First-principles data

Task: estimate the r2SCAN ΔSCF on r2SCAN+rVV10 geometries result for a surface O atom (bonded to Si, and to Hf of the adsorbate; 0.2 Å below the adsorbate-free surface's top heavy atom) beside the adsorbed product of the step O-H* + HfCp2Cl2 → O-Hf(C5H5)2Cl* + HCl on (101) surface of α-cristobalite SiO2 with a single-silanol density of 4.9 nm⁻² (surface concentration Γ = 0.61 nm⁻²) (remark: its lab check passed, but had no case like this; the product may have lower forms).
Answer: O 1s binding energy (referenced to the vacuum level of the adsorbate-free surface, calibrated to one measured line) 536.71 eV, O 1s CLS relative to the substrate component -1.26 eV, O 1s XPS shift due to initial-state effects, measured from the substrate's own peak -0.44 eV and relaxation contribution to the O 1s chemical shift with respect to the substrate peak -0.82 eV